BaSrAuSi3 (Fmmm) by r2SCAN → real dielectric function ε1(633 nm) 10, imaginary dielectric function ε2(633 nm) 16
ZnNi₅B₂ (Immm) by r2SCAN → real dielectric function ε1(633 nm) -6.2, imaginary dielectric function ε2(633 nm) 18
Au₄AgPtPd₂ (P4/mmm) by r2SCAN → real dielectric function ε1(633 nm) -8.7, imaginary dielectric function ε2(633 nm) 15
Ag₅PtSr₆ (Cmmm) by r2SCAN → real dielectric function ε1(633 nm) -0.17, imaginary dielectric function ε2(633 nm) 11